Calculated properties

Within DFT-r2SCAN, Ti2CN (R-3m) (spin-orbit: if heavy) is found to have a logarithmic average phonon frequency ω_log in r2SCAN, including any spin-orbit correction of 42.9 meV, a defect-free London length λL calculated with r2SCAN, including the spin-orbit correction if any of 38 nm, a ξ0 (clean limit, r2SCAN + any SOC correction) of 320 nm, a spread of the SC gap Δ(k) over the FS (r2SCAN, incl. any SOC correction) of 56 % and a λ × mean-squared phonon energy from r2SCAN (SOC correction included, if any) of 1208 meV². Within DFT-r2SCAN, Sc4ZrN5 (I4/m) (spin-orbit: if heavy) is found to have a logarithmic average phonon frequency ω_log in r2SCAN, including any spin-orbit correction of 48.3 meV and a λ × mean-squared phonon energy from r2SCAN (SOC correction included, if any) of 728 meV². MgAgIn2 (P4/mmm) (spin-orbit: if heavy) was studied in DFT-r2SCAN, where its logarithmic average phonon frequency ω_log in r2SCAN, including any spin-orbit correction equals 7.7 meV, its defect-free London length λL calculated with r2SCAN, including the spin-orbit correction if any equals 27 nm, its ξ0 (clean limit, r2SCAN + any SOC correction) equals 1357 nm and its λep⟨(ħω)²⟩ equals 69 meV².